Calculated properties

hydroxylated α-Al2O3(0001) surface with 15.3 bridging OH groups per nm², gain peak (mostly the bend of OH bonded to two Al and Ti; the lower in wavenumber of 2 such) in the infrared difference spectrum (after less before, reacting groups only, field normal to the surface, 20 cm-1 line width) of the step O-SiMe3* + TiCl4 → O-TiCl3* + SiMe3Cl (earlier: SiMe3(NMe2) binds at O-H and loses NMe2 as HNMe2), 1.4 nm² surface cell by r²SCAN+rVV10 (remark: such values missed their lab check in r2SCAN+rVV10; the product may have lower forms) -> harmonic frequency ω 1097 cm^-1
β-Si3N4(0001) with 6.0 NH2 and 6.0 NH per nm², then modified (added HF: 1.3 per nm²), recoil ejection of H from the surface, kick along the outward normal to the H atom and not to its ligands, which has 1 H-F bond to the surface or its ligands and lies 1.54 Å below the highest atom, 1.50 nm² cell at 0 K by PBEsol on r²SCAN geometries (remark: not checked against measurements) -> vertical dissociation energy for removing a neutral hydrogen atom at fixed geometry 5.52 eV